Computed values

Formula; Case; Theory; Deformation energy of the surface [eV]; Deformation energy of the adsorbate [eV]; Interaction energy of the deformed adsorbate and surface [eV]; Nonlocal dispersion term of the adsorption energy [eV]; Zero-point energy change on adsorption [eV]; Highest harmonic wavenumber of the adsorbate [cm-1]
O2 at the mono-Cl-terminated Ge(111) surface, one Cl per topmost Ge; intact molecule, surface coverage 0.80 nm^-2; r2SCAN+rVV10; 0.00; 0.00; -0.09; -0.06; 0.01; 1623